Computed values

At the LDA level, HfSiO4 in I-4m2 (remark: doubtful: it includes the strain energy of another functional's geometry) shows a ΔEf of -3.44 eV atom⁻¹. Measurements on HfSiO4 (hafnon (zircon structure), I41/amd) find a formation enthalpy of -2050.6 kJ/mol (298 K, drop solution calorimetry).
According to r2SCAN, α-NiS (initial symmetry P63mc) has a ΔEf of -0.37 eV atom⁻¹. In the lab, it shows a formation enthalpy of -92.8 kJ/mol (NiAs type, 298 K).